First-principles data

Compound & Space group & Case & Method & Remark & Result & experiment \\
\hline
NbTiGe2 & Pmmm & on the lattice of HfTiGe2 & r²SCAN+rVV10 & - & density of states within about 0.4 eV of the Fermi level 0.571 states/eV per atom & - \\
NbWMo$_2$S$_8$ & Pmm2 & (010) plane strained biaxially by -3% & PBE+D3(BJ) & - & density of states within about 0.4 eV of the Fermi level 0.245 states/eV per atom; energy relative to the unstrained cell 28.97 meV/atom; mean in-plane stress, positive in tension -9.240 GPa & - \\
Sr$_2$Cu$_3$InO$_7$ & Pmmm & pressure: 4 GPa & GGA-PBE & - & density of states within about 0.4 eV of the Fermi level 0.255 states/eV per atom & - \\
InAgO & Cmme & - & GGA-PBEsol & - & density of states within about 0.4 eV of the Fermi level 0.137 states/eV per atom & - \\
WSiC$_2$ & Cm & (001) plane strained biaxially by -1.6% & GGA-PBEsol & - & density of states within about 0.4 eV of the Fermi level 0.330 states/eV per atom; energy relative to the unstrained cell 9.878 meV/atom; mean in-plane stress, positive in tension -8.110 GPa & - \\
MoTiSe3Te & P21/m & -0.5% uniaxial strain along [100] & DFT-LDA & - & density of states within about 0.4 eV of the Fermi level 0.356 states/eV per atom; energy relative to the unstrained cell 0.195 meV/atom; uniaxial stress, positive in tension -0.694 GPa & - \\
Ti8C5 & R-3m & - & revPBE & - & density of states within about 0.4 eV of the Fermi level 0.504 states/eV per atom & - \\
Nb$_2$S$_2$TeSe & R3m & +1.5% (0001) biaxial strain, out-of-plane dimension fixed & PBE+D3(BJ) & - & density of states within about 0.4 eV of the Fermi level 0.738 states/eV per atom; mean in-plane stress, positive in tension 3.069 GPa & - \\
Ti$_3$C$_2$Ta & P6$_3$/mmc & - & WC & - & density of states within about 0.4 eV of the Fermi level 0.616 states/eV per atom & - \\
HfW$_2$Mo$_3$N$_6$ & P$\bar{3}$m1 & - & revPBE & - & density of states within about 0.4 eV of the Fermi level 0.393 states/eV per atom & - \\
Na9Ga4 & Cmcm & -1.5% biaxial strain in the (001) plane & r²SCAN+D4 & doubtful & density of states within about 0.4 eV of the Fermi level 0.391 states/eV per atom & - \\
manganese mononitride & I$\bar{4}$m2 & - & WC & - & density of states within about 0.4 eV of the Fermi level 0.871 states/eV per atom; largest spin moment on one atom 1.367 μB & MnN (θ, tetragonally distorted rocksalt, I4/mmm): ordered moment = 3.3 μB (for Mn, 298 K, neutron powder diffraction) \\
WMoTa2S8 & P3m1 & - & PBE+D3(BJ) & - & density of states within about 0.4 eV of the Fermi level 0.316 states/eV per atom & - \\
EuBi$_3$ & P4/mmm & +1.5% (001) biaxial strain, out-of-plane dimension fixed & AM05+U & - & density of states within about 0.4 eV of the Fermi level 0.544 states/eV per atom; largest spin moment on one atom 6.769 μB & - \\
Al$_4$HfZrC$_5$ & R3m & - & RPBE & - & density of states within about 0.4 eV of the Fermi level 0.152 states/eV per atom & - \\
selenospinel CuRh$_2$Se$_4$ & - & (001) plane strained biaxially by +0.8% & GGA-PBEsol & - & density of states within about 0.4 eV of the Fermi level 0.444 states/eV per atom; energy relative to the unstrained cell 1.022 meV/atom; mean in-plane stress, positive in tension 1.090 GPa & - \\